Computed values

GGA-PBEsol run on InSb in P3m1, As substituting for In, 1 in 18 (remark: doubtful) finished: total spin moment ms of the cell = 0.211 Bohr magnetons, maximum local spin moment = 0.015 Bohr magnetons
GGA-PBEsol run on Sr2SnO4 in P42/ncm, W substituting for Sn, 1 in 4 (remark: doubtful: the moment doesn't fit the electron count, so bands are partly filled on this k-mesh) finished: total spin moment ms of the cell = 1.875 Bohr magnetons, maximum local spin moment = 0.864 Bohr magnetons
WC run on NaGaGeS4 in I-4, no. 82, Al at the Ge position, sublattice concentration 1/4 finished: total spin moment ms of the cell = 0.927 Bohr magnetons, maximum local spin moment = 0.078 Bohr magnetons
HSE12 run on Mg6CrNiO8 in P4/mmm, no. 123, neutral O monovacancy (next to 1 Cr, 4 Mg and 1 Ni), periodic cell with 32 atoms finished: total spin moment ms of the cell = 10 Bohr magnetons, maximum local spin moment = 3.231 Bohr magnetons
AK13 run on wurtzite AlN in P63mc, Ge substituting for N, 1 in 24 finished: total spin moment ms of the cell = 0.996 Bohr magnetons, maximum local spin moment = 0.341 Bohr magnetons
DFT-LDA run on CsRbTeF6 in P3, no. 143, neutral interstitial F, periodic cell with 27 atoms finished: total spin moment ms of the cell = 1 Bohr magnetons, maximum local spin moment = 0.231 Bohr magnetons
r²SCAN run on rock-salt SnSe, Ir at the Sn position, sublattice concentration 1/16 (remark: doubtful: the moment doesn't fit the electron count, so bands are partly filled on this k-mesh) finished: total spin moment ms of the cell = 1.442 Bohr magnetons, maximum local spin moment = 0.486 Bohr magnetons
TASK run on InP, Co at the In position, sublattice concentration 1/16 (remark: doubtful: the moment doesn't fit the electron count, so bands are partly filled on this k-mesh) finished: total spin moment ms of the cell = 2.889 Bohr magnetons, maximum local spin moment = 2.246 Bohr magnetons
AM05+U run on Li6CoO4 in P42/nmc, no. 137, As at the O position, sublattice concentration 1/16 finished: total spin moment ms of the cell = 13 Bohr magnetons, maximum local spin moment = 2.658 Bohr magnetons
GGA-PBEsol run on MnO2 in Fd-3m, Cr substituting for Mn, 1 in 8 (remark: not the ground state) finished: total spin moment ms of the cell = 22.92 Bohr magnetons, maximum local spin moment = 2.596 Bohr magnetons
GGA-PBEsol run on Ti6Co5 in Cmmm, neutral H interstitial, 33-atom cell (remark: doubtful) finished: total spin moment ms of the cell = 4.578 Bohr magnetons, maximum local spin moment = 0.545 Bohr magnetons
PBEsol+U run on CoPtF6 in R-3, no. 148, Ga at the Co position, sublattice concentration 1/4 (remark: doubtful: the moment doesn't fit the electron count, so bands are partly filled on this k-mesh) finished: total spin moment ms of the cell = 8.86 Bohr magnetons, maximum local spin moment = 2.764 Bohr magnetons